First-principles data

At the r2SCAN+rVV10 level, C9H8Cl2O (P21/c) shows a hole mass (at 10° from a) of 2.6 m_e, a hole mass (at 10° from the normal to the ab plane) of 4.0 m_e and a hole mass (along b) of 4.6 m_e. According to r2SCAN, La7VO7Se5 (Cmcm, No. 63) has a hole mass (along b) of 8.8 m_e, a hole mass (along a) of 10 m_e and a hole mass (along c) of 42 m_e. At the r2SCAN+U level, Y3Ti3O8Se2 (P21/m) shows a hole mass (along a) of 5.1 m_e. According to r2SCAN+U, NiAl2TeO6 (C2/c, No. 15) has a hole mass (at 23° from [101]) of 2.1 m_e, a hole mass (along b) of 7.2 m_e and a hole mass (at 11° from [10−1]) of 8.7 m_e. According to r2SCAN+U, Ba2FeO3F (P4/nmm, No. 129) has a hole mass (in the ab plane) of 0.86 m_e. According to r2SCAN, ScNbSi2O8 (I-4m2, No. 119) has a hole mass (in the ab plane) of 1.9 m_e and a hole mass (along c) of 6.2 m_e. At the r2SCAN level, NaCu2NbS4 (Ama2, No. 40) shows a hole mass (along a) of 0.85 m_e, a hole mass (along c) of 4.3 m_e and a hole mass (along b) of 8.2 m_e. According to r2SCAN+rVV10, C4H12O6P2 (P-1, No. 2) has a hole mass (at 20° from [1−1−1]) of 1.9 m_e, a hole mass (at 25° from [110]) of 3.2 m_e and a hole mass (at 6° from [01−1]) of 14 m_e. According to r2SCAN, YMgTiS4 (Imma, No. 74) has a hole mass (along a) of 2.8 m_e, a hole mass (along b) of 4.6 m_e and a hole mass (along c) of 7.3 m_e. According to r2SCAN+rVV10, Rb2CuHCl6 (I4/mmm, No. 139) has a hole mass (in the ab plane) of 2.2 m_e and a hole mass (along c) of 1.8 m_e. At the r2SCAN+rVV10 level, SbPO4 (P21/m) shows a hole mass (along b) of 0.68 m_e, a hole mass (at 2° from the normal to the ab plane) of 0.86 m_e and a hole mass (at 2° from a) of 2.5 m_e. According to r2SCAN, MgZn2TeO6 (C2/c, No. 15) has a hole mass (along b) of 3.0 m_e, a hole mass (at 19° from [101]) of 3.7 m_e and a hole mass (at 17° from [10−1]) of 9.8 m_e. At the r2SCAN level, Li4ZnN3H3 (Imm2, No. 44) shows a hole mass (along a) of 0.35 m_e, a hole mass (along c) of 1.3 m_e and a hole mass (along b) of 4.6 m_e. According to r2SCAN, Nd2Ti2O5S2 (I4/mmm) has a hole mass (in the ab plane) of 0.47 m_e. According to r2SCAN, Li5AlO4 (Pbca) has a hole mass (along b) of 9.1 m_e, a hole mass (along a) of 19 m_e and a hole mass (along c) of 21 m_e. According to r2SCAN+rVV10, GeAsSe (C2/m) has a hole mass (along b) of 0.19 m_e, a hole mass (at 21° from a) of 1.9 m_e and a hole mass (at 21° from the normal to the ab plane) of 2.6 m_e. According to r2SCAN, BaSr2IrO6 (P21/c) has a hole mass (at 16° from the normal to the ab plane) of 8.1 m_e, a hole mass (along b) of 9.2 m_e and a hole mass (at 16° from a) of 16 m_e. At the r2SCAN level, Ag2MgSiSe3S (Cm) shows a hole mass (at 3° from a) of 0.51 m_e, a hole mass (along b) of 1.3 m_e and a hole mass (at 3° from the normal to the ab plane) of 9.5 m_e. At the r2SCAN level, NaLiMgF4 (Imma, No. 74) shows a hole mass (along b) of 2.8 m_e, a hole mass (along a) of 34 m_e and a hole mass (along c) of 35 m_e. At the r2SCAN level, Bi6ScNb3O18 (P1) shows a hole mass (at 4° from a) of 2.6 m_e and a hole mass (at 4° from the normal to the ac plane) of 6.5 m_e. According to r2SCAN, Sr(BF4)F (C2/c, No. 15) has a hole mass (along the main axis) of 0.72 m_e. At the r2SCAN+rVV10 level, NaLaSn2Se4 (P2/m, No. 10) shows a hole mass (at 9° from c) of 0.34 m_e, a hole mass (at 9° from the normal to the bc plane) of 0.64 m_e and a hole mass (along b) of 1.6 m_e. At the r2SCAN level, Cd2P6O17 (P21/c, No. 14) shows a hole mass (normal to the ab plane) of 2.3 m_e and a hole mass (along a) of 13 m_e. According to r2SCAN, Li4YNp3S8 (R-3m, No. 166) has a hole mass (in the ab plane) of 0.67 m_e and a hole mass (along c) of 22 m_e. According to r2SCAN+rVV10, C17H15N2O3P (P-1, No. 2) has a hole mass (at 9° from [1−10]) of 34 m_e and a hole mass (at 11° from [111]) of 43 m_e. According to r2SCAN+U+rVV10, Ba2CoCl6 (P21/c, No. 14) has a hole mass (along b) of 1.5 m_e, a hole mass (at 25° from [101]) of 17 m_e and a hole mass (at 10° from [10−1]) of 32 m_e. According to r2SCAN, K3Na(SO4)2 (P-3m1) has a hole mass (in the ab plane) of 8.3 m_e and a hole mass (along c) of 5.5 m_e. According to r2SCAN, AcCdPO (P4/nmm, No. 129) has a hole mass (in the ab plane) of 0.37 m_e and a hole mass (along c) of 2.5 m_e. At the r2SCAN level, KDySiS4 (P21, No. 4) shows a hole mass (along b) of 0.94 m_e, a hole mass (at 8° from [10−1]) of 2.8 m_e and a hole mass (at 9° from [101]) of 9.6 m_e. At the r2SCAN+rVV10 level, Nb3ICl7 (P3m1, No. 156) shows a hole mass (in the ab plane) of 3.8 m_e and a hole mass (along c) of 19 m_e. According to r2SCAN, Li3DySe3 (R-3, No. 148) has a hole mass (in the ab plane) of 1.8 m_e and a hole mass (along c) of 0.32 m_e. At the r2SCAN+U+rVV10 level, (NH4)2MoF6 (P-3m1, No. 164) shows a hole mass (in the ab plane) of 13 m_e and a hole mass (along c) of 12 m_e.